Computed values

monoclinic intermetallic Y4Co2In3Ga (space group #8) by PBEsol => volume 21.8 Å³ per atom
A15 Ta3Au (space group Pm-3n), Ir substituting for Au, 1 in 8 by BLYP (remark: doubtful: it includes the strain energy of another functional's geometry) => substitution energy -2.05 eV
rhombohedral intermetallic SrMgAuAg (space group #160), substitutional Hf on the Sr site, on 1 of 13 sublattice sites by r2SCAN => density of states within about 0.4 eV of the Fermi level 0.448 states/eV per atom
TaNi3 (space group P63/mmc), V substituting for Ta, 1 in 6 by r2SCAN => lattice constant a 5.066 Å, lattice constant c 4.248 Å, mean distance from the doped site to its 12 nearest neighbours 2.532 Å, change in volume per atom -1.449 %
Hf2ZrS4Se2, substitutional vanadium on the Zr site in a sheet, on 1 of 4 sublattice sites by HISS (remark: doubtful: the run may have ended in a false, metastable or unconverged electronic or spin state) => theoretical widest gap near the Fermi level 1.644 eV, theoretical gap between filled and empty levels 0.289 eV, largest spin moment on one atom 1.853 μB
AgVF6 (space group C2/m) by HSEsol+SOC => theoretical band gap 2.07 eV
rhombohedral lanthanum cobalt copper oxide La2CoCuO6(11-20) (space group #148), 5.5 Å thick film by r2SCAN+rVV10 => density of states within about 0.2 eV of the Fermi level 0.164 states/eV per atom, spin polarisation near the Fermi level -47.40 %, largest spin moment on one atom 2.045 μB
monoclinic intermetallic Mn6Fe6Co2Ni (space group #8) by PBEsol => mean distance from Ni to its 12 nearest neighbours 2.443 Å, mean distance from Co to its 12 nearest neighbours 2.437 Å
triclinic intermetallic Co2PtCu4 (space group #1) by PBEsol => density 11.50 g/cm³, mean distance to the nearest neighbour 2.479 Å, lattice constant a 4.383 Å, lattice constant b 4.427 Å, lattice constant c 4.435 Å, mean distance from Pt to its 12 nearest neighbours 2.566 Å
orthorhombic CaAg2GeS4(100) (space group #23), 6.8 Å thick film by PBEsol => surface energy 0.20 J/m²
Zr2TiSi2 (space group P4/mbm), Sc substituting for Ti, 1 in 6 by PBEsol => substitution energy 0.15 eV
tetragonal HgZnSeTe (space group #115), substitutional Cd on the Zn site (next to 4 Te), on 1 of 8 sublattice sites by GW (G0W0@r2SCAN) => theoretical widest gap near the Fermi level 0.512 eV, theoretical gap between filled and empty levels 0.512 eV
rhombohedral barium tungsten oxide Ba3W2O9 (space group #167), substitutional Sb on the W site, on 1 of 4 sublattice sites by r2SCAN => lattice constant a 10.21 Å, lattice constant c 14.02 Å, mean distance from the doped site to its 3 nearest neighbours 1.929 Å, change in volume per atom 1.089 %
trigonal intermetallic Ni2Au3CuSn6(11-20) (space group #162), 3.6 Å thick film by HSE06 => density of states within about 0.2 eV of the Fermi level 0.501 states/eV per atom
rhombohedral barium copper phosphide BaCu4P2 (space group #166) by PBEsol => elastic constant C33 157.8 GPa, elastic constant C44 34.73 GPa, Poisson's ratio (Hill average) 0.368, longitudinal speed of sound in a polycrystal 4.543 km/s, transverse speed of sound in a polycrystal 2.076 km/s, elastic Debye temperature 275.9 K
trigonal intermetallic Mg6Rh2Pd(0001) (space group #164), 16.9 Å thick film by WC (remark: doubtful: it includes the strain energy of another functional's geometry) => surface energy 1.22 J/m²
Co3Si (space group Fm-3m), neutral Si-on-Co antisite (next to 8 Co), 32-atom cell by PBEsol => density of states within about 0.4 eV of the Fermi level 1.187 states/eV per atom, spin polarisation near the Fermi level -61.25 %, net spin moment of the cell 25.94 μB, largest spin moment on one atom 1.398 μB
rhombohedral intermetallic SrIrZn2 (space group #160), substitutional Ba on the Sr site, on 1 of 8 sublattice sites by r2SCAN+SOC (remark: doubtful) => density of states within about 0.4 eV of the Fermi level 0.461 states/eV per atom
Sr2Ca6Ir (space group Fm-3m), Pt substituting for Ir, 1 in 4 by PBEsol => substitution energy -1.17 eV
tetragonal intermetallic Ca2Mg5Y (space group #139) by MGGAC => density of states within about 0.2 eV of the Fermi level 0.613 states/eV per atom
trigonal barium niobium titanium oxide Ba3Nb2TiO9 (space group #164) by HSE06 => theoretical band gap 0.00 eV
monoclinic intermetallic HfNb11 (space group #12), neutral Hf-on-Nb antisite defect (site 2 of 5), supercell size: 36 atoms by r2SCAN => mean outward shift of the defect site's first shell of neighbours 0.087 Å, largest shift of a host atom 0.131 Å
Cu3Pt2Ag4 (space group Fmm2) by WC (remark: doubtful: it includes the strain energy of another functional's geometry) => energy of mixing from Pt5Ag4 and Cu5Ag4 in the I4/mmm structure -37.75 meV/atom
orthorhombic Pb3S2Se(100) (space group #71), 4.2 Å thick film by HSEsol+SOC => theoretical band gap 1.89 eV